DFT results

DFT (r2SCAN) predicts that Ba₃YInSb₄ in P6₃mc has an enthalpy of formation of -0.96 eV/atom.
PBEsol+DMFT at 600 K with a fixed double counting predicts that Co3PdCu4Be2 in P4/mmm (double counting: fixed, bands: pbesol, kelvin: 600) has a magnetic-ion contribution to the states at the poorer edge of the DMFT gap (0 if there is no gap or a wide band sets it) of 0.00 %.
DFT (r2SCAN) predicts that Mn₂C in Pbcn has a volume of 10.5 Å³/atom.
DFT (r2SCAN) gives LiTl₃Lu₂Cd₃Zn₃Mn₂S₁₃ in P3m1 a maximum local magnetic moment of 4.17 μB, a volume magnetization μ_0M of 0.00 T and a lowest energy among non-FM spin configurations, referenced to FM of -98 meV per magnetic atom.